Simulation summary

| Crystal | Symmetry | System | Functional | Remark | Result |
|---|---|---|---|---|---|
| PbFe₅ | P-3m1 | - | PET-OMat-S (machine-learned potential) | - | lowest optical phonon at the zone centre (negative if imaginary) 111.4 cm⁻¹ |
| L12 Ru₃Nb | - | -1.6% biaxial strain in the (111) plane | DFT-PBEsol | - | lowest optical phonon at the zone centre (negative if imaginary) 146.7 cm⁻¹ |
| OsCs₂O₂F₄ | C2/m | -2.4% uniaxial strain along [001] | DFT-PBEsol | - | lowest optical phonon at the zone centre (negative if imaginary) 53.92 cm⁻¹ |
| MgFeF6 | R-3 | +0.8% biaxial strain in the (0001) plane | DFT-r2SCAN | - | lowest optical phonon at the zone centre (negative if imaginary) -689.1 cm⁻¹ |
| wolframite-type scandium tantalate | - | -2% uniaxial strain along [010] | DFT-PBEsol | - | lowest optical phonon at the zone centre (negative if imaginary) 112.6 cm⁻¹; mean electronic relative permittivity 5.128; long-wavelength refractive index (mean over directions) 2.264 |
| AlRuMn | P4/nmm | on the lattice of MnFeAl | DFT-r2SCAN | - | lowest optical phonon at the zone centre (negative if imaginary) 164.4 cm⁻¹ |
| PtBa₂O₄ | Cmmm | - | DFT-r2SCAN | - | lowest optical phonon at the zone centre (negative if imaginary) 65.51 cm⁻¹ |
| Heusler SnRu₂Zr | - | +0.5% biaxial strain in the (001) plane | DFT-PBEsol | - | lowest optical phonon at the zone centre (negative if imaginary) 184.5 cm⁻¹ |
| LiNCO | R-3 | - | DFT-r2SCAN | - | lowest optical phonon at the zone centre (negative if imaginary) 89.98 cm⁻¹; mean electronic relative permittivity 2.374; long-wavelength refractive index (mean over directions) 1.541; birefringence (extraordinary less ordinary index) 0.316 |
| W₂ZrTa₃C₃ | P3m1 | - | DFT-PBEsol | - | lowest optical phonon at the zone centre (negative if imaginary) 30.29 cm⁻¹ |
| Bi₂CeAg₃ | P-3m1 | - | PET-OMat-S (machine-learned potential) | - | lowest optical phonon at the zone centre (negative if imaginary) 45.32 cm⁻¹ |
| ZnBeTe₂ | R3m | +4.5% biaxial strain in the (0001) plane | DFT-PBEsol | - | lowest optical phonon at the zone centre (negative if imaginary) 54.36 cm⁻¹; mean lattice thermal conductivity at 300 K 14.64 W/(m K); lattice thermal conductivity across the c axis at 300 K 14.77 W/(m K); lattice thermal conductivity along the c axis at 300 K 14.39 W/(m K); mean lattice thermal conductivity at 300 K with a single isotope of each element 15.43 W/(m K) |
| GaInAsP | P-4m2 | +1.5% uniaxial strain along [001], other dimensions held | GFN1-xTB (tight binding) | - | lowest optical phonon at the zone centre (negative if imaginary) 35.31 cm⁻¹ |
| Ag₃Ti | P6₃/mmc | - | DFT-PBEsol | - | lowest optical phonon at the zone centre (negative if imaginary) 70.97 cm⁻¹ |
| FeVF₆ | R-3 | - | DFT-r2SCAN | doubtful: the run may have ended in a false, metastable or unconverged electronic or spin state | lowest optical phonon at the zone centre (negative if imaginary) -61.88 cm⁻¹ |
| CuSrLiF₆ | P312 | +0.75% uniaxial strain along [1-100] | DFT-PBEsol | - | lowest optical phonon at the zone centre (negative if imaginary) 84.12 cm⁻¹ |